Simulation summary

- aluminum antimonide (space group F-43m), boron-on-antimony substitution (BSb): DFT-HSE06 nearest-neighbour B–Al distance, charge state -2 2.13 Å, off-center displacement of B (charge state -2) 0.03 Å